## MgAl2O4 with an amorphous structure, one N2 molecule, guest stationary in the most stable position of one cell, its centre 1.59 Å from the nearest atom of the empty glass, nearest guest–host pair N–Mg at 2.27 Å
r²SCAN+rVV10 results
remark: a learned potential made the glass; bonds of the glass change
net Bader charge on the molecule: -0.14 e
molecular bond length d: 1.117 angstrom
largest single-atom displacement of the glass network: 1.91 angstrom
host strain energy: 0.59 eV
strain energy remaining after removal of the gas: 0.28 eV